## amorphous HfO2 with 6.7 OH per nm², carrying the product of O-H* + Ru(C6H6)(chd) → O-Ru(C6H6)(chd·H)*, reaction Ru(C6H6)(chd·H)* + H2 → Ru(chd·H)(H2)* + C6H6 (with the co-reactant's H-H bond parted), 1.19 nm² cell, gas at 10 Pa
transition-state theory on optB88-vdW//r2SCAN+rVV10 results
remark: not checked against measurements; a lower path may exist; a structure isn't fully relaxed; one patch of a glass that a learned potential made; the saddle may be that of another motion; with estimated vibrations
log10 of the rate constant of the reaction from the adsorbed state in s⁻¹ (250 °C): -1.9